Calculated properties

SrCaZnSb2 (Cmc21, orthorhombic), T = 300 K by r²SCAN+rVV10 -> frequency at which the normalised accumulated lattice thermal conductivity for 100 nm crystallites reaches 50% 59 1/cm, frequency at which the normalised accumulated lattice thermal conductivity for 100 nm crystallites reaches 90% 151 1/cm
BiS2 (C2/m, monoclinic), n-type conduction by r²SCAN + spin-orbit coupling (remark: The undoped crystal's own electrons and holes change the coefficient by 10 μV/K or more up to 10¹⁸ per cm³ at 900 K, and the second set's often at heavier doping and lower temperature too. Those values hang on the gap, and on giving electrons and holes the same relaxation time. r2SCAN usually makes a gap too narrow. HSE06 gives these bands a gap of 1.47 eV) -> maximum PF/τ at 300 K 11 ×10¹⁰ W/(m K² s), maximum PF/τ at 600 K 24 ×10¹⁰ W/(m K² s), maximum PF/τ at 900 K 34 ×10¹⁰ W/(m K² s)
Ba3Bi2(PO4)4 (C2/c, monoclinic) by r2SCAN meta-GGA -> phonon cutoff frequency 1183 1/cm, highest long-wavelength LO phonon frequency ω_LO 1183 1/cm, average phonon frequency ⟨ω⟩ 424 1/cm, Θ_D from the first moment of the phonon DOS 814 K, maximum phonon gap 249 1/cm, energy of zero-point lattice vibrations 78.9 meV/atom
Sc2Rh4ZnGa (P4/mmm, tetragonal) by r2SCAN meta-GGA -> 1D u_rms(Sc) at 0 K 0.043 angstrom, 1D u_rms(Rh) at 0 K 0.035 angstrom, 1D u_rms(Zn) at 0 K 0.041 angstrom, 1D u_rms(Ga) at 0 K 0.040 angstrom
Y2PdCuGa4 (Amm2, orthorhombic) by r2SCAN meta-GGA -> electrical resistivity at 300 K 30.0 μΩ·cm
Ca2MgBiN (P4/mmm) by r2SCAN meta-GGA -> average second-order on-site IFC of Ca atoms 96 N/m, average second-order on-site IFC of Mg atoms 77 N/m, average second-order on-site IFC of Bi atoms 83 N/m, average second-order on-site IFC of N atoms 117 N/m
Hg2GeSe4 (I-4), electrons by HSE06 + spin-orbit coupling -> thermopower at 300 K for a doping level of 1e+18 cm⁻³ -222 μV K⁻¹, thermopower at 300 K for a doping level of 1e+19 cm⁻³ -76 μV K⁻¹, thermopower at 300 K for a doping level of 1e+20 cm⁻³ -22 μV K⁻¹
AgTaTeO6 (P-31c, trigonal), T = 300 K by r2SCAN meta-GGA -> median mean free path of heat carriers 8.1 nm, median velocity of the phonons responsible for heat conduction 2.1 km s⁻¹, τ_median of heat-conducting phonons 4.3 ps
ZrMoN (P4/nmm, tetragonal) by r2SCAN meta-GGA -> superconducting gap parameter Δ 0.24 meV, relative spread of SC gap values 75 %, London length λ_L 48 nm, superconducting coherence length 330 nm, phonon-enhanced Sommerfeld coefficient 4.4 mJ/(K² mol of formula units), DOS at E_F summed over both spin channels 0.42 per eV per atom
Y4Al4O11 (P1, triclinic), n-type conduction by r²SCAN + spin-orbit coupling -> maximum PF/τ at 300 K 6.9 ×10¹⁰ W/(m K² s), maximum PF/τ at 600 K 15 ×10¹⁰ W/(m K² s), maximum PF/τ at 900 K 18 ×10¹⁰ W/(m K² s)
Tl6Si2O7 (P-3, trigonal) by r2SCAN meta-GGA -> static dielectric constant κ 11.9
BaV2SiO8 (P-3, trigonal) by r2SCAN meta-GGA -> V–O nearest-neighbor distance 1.65 angstrom, Si–O nearest-neighbor distance 1.77 angstrom, Ba–O nearest-neighbor distance 2.89 angstrom